Computed values

| compound | space group | functional | remark | result |
|---|---|---|---|---|
| Mg3VO4 | P2/c | mTASK | doubtful | direction-averaged hole mass mh (harmonic mean) 4.101 m0 |
| Pt2 S1 Se5 Ti1 | P3m1 | GFN1-xTB (tight binding) | doubtful: it relaxed to a cell whose proportions differ from the given one's by over 8% | wavenumber of the lowest-lying optical phonon at the Brillouin zone centre (negative if imaginary) -54.21 cm-1 |
| Al1 B1 Ga2 N4 | P-42m | PBEsol | - | direction-averaged hole mass mh (harmonic mean) 0.613 m0; isotropic shear modulus μ (Hill approximation) 140.7 GPa; Young's modulus (Voigt–Reuss–Hill average) 349.7 GPa; C11 357.1 GPa; C12 160.6 GPa |
| Ca2 O1 Po1 | P4/nmm | PBEsol | - | ε(0) 15.2 |